First-principles data

MACE-MPA-0 (machine-learned potential) gives LiInHf₂O₆ (space group No. 146) (under uniaxial strain of +2% in the [0001] direction, other dimensions fixed) an energy relative to the unstrained cell of 2.535 meV/atom and a uniaxial stress, positive in tension of 3.175 GPa.

r²SCAN gives PbSn₄Se₅ (space group No. 139) (+1.2% equibiaxial strain in (001)) an energy relative to the unstrained cell of 3.195 meV/atom and a mean in-plane stress, positive in tension of 1.556 GPa.

PBEsol predicts that InGaSb2 (space group P3m1) (+3.6% shear strain between [1-100] and [0001]) has an energy relative to the unstrained cell of 2.435 meV/atom and a shear stress of 0.689 GPa.

PET-OMat-S (machine-learned potential) predicts that double perovskite Ba₂CaMoO₆ (+1.5% equibiaxial strain in (001)) has an energy relative to the unstrained cell of 4.736 meV/atom and a mean in-plane stress, positive in tension of 3.204 GPa.

PBE predicts that beta-lithium orthovanadate (uniaxially strained by -0.8% along [010]) has an energy relative to the unstrained cell of 0.211 meV/atom and a uniaxial stress, positive in tension of -0.717 GPa.

PET-OMat-S (machine-learned potential) predicts that PbCl2-type barium chloride (-0.75% equibiaxial strain in (100)) has an energy relative to the unstrained cell of 0.509 meV/atom and a mean in-plane stress, positive in tension of -0.349 GPa.

PBEsol gives Ta₂VN₃ (space group No. 174) (-0.75% equibiaxial strain in (0001)) an energy relative to the unstrained cell of 2.589 meV/atom and a mean in-plane stress, positive in tension of -5.309 GPa.

vdW-DF-C09 gives SnMoS₄ (space group No. 187) (+1.2% equibiaxial strain in (0001)) an energy relative to the unstrained cell of 3.892 meV/atom and a mean in-plane stress, positive in tension of 2.595 GPa.

SevenNet-0 (machine-learned potential) predicts that CdZnSn₂O₆ (space group No. 146) (+1% equibiaxial strain in (0001)) has an energy relative to the unstrained cell of 2.187 meV/atom and a mean in-plane stress, positive in tension of 2.739 GPa.

PBEsol gives In₂GaAlO₆ (space group No. 187) (-0.5% equibiaxial strain in (0001)) an energy relative to the unstrained cell of 0.551 meV/atom and a mean in-plane stress, positive in tension of -1.559 GPa.

MACE-MPA-0 (machine-learned potential) gives ordered Ga₀.₈₇₅Al₀.₁₂₅N (space group No. 156) (+1% equibiaxial strain in (0001)) an energy relative to the unstrained cell of 2.818 meV/atom and a mean in-plane stress, positive in tension of 3.856 GPa.

PET-OMat-S (machine-learned potential) gives ordered Hf₀.₂₅Zr₀.₇₅Se₂ (space group No. 12) (uniaxially strained by +2.4% along [100]) an energy relative to the unstrained cell of 2.413 meV/atom and a uniaxial stress, positive in tension of 1.188 GPa.

PET-OMat-S (machine-learned potential) predicts that B2 NiMn (space group Pm-3m) (+1.5% shear strain between [001] and [110]) has an energy relative to the unstrained cell of 0.842 meV/atom and a shear stress of 1.466 GPa.

PBEsol predicts that Ga5AlN6 (space group Cm) (-3.6% biaxial strain in the (001) plane) has an energy relative to the unstrained cell of 34.98 meV/atom and a mean in-plane stress, positive in tension of -14.34 GPa.

r²SCAN predicts that Sc2TaNbO8 (space group I-4) (-3% biaxial strain in the (001) plane, other dimensions held) (remark: doubtful) has an energy relative to the unstrained cell of 33.22 meV/atom.

GFN1-xTB (tight binding) predicts that zinc-blende Si₀.₅Ge₀.₅ (space group No. 216) (+2.4% equibiaxial strain in (110)) has an energy relative to the unstrained cell of 11.92 meV/atom and a mean in-plane stress, positive in tension of 3.310 GPa.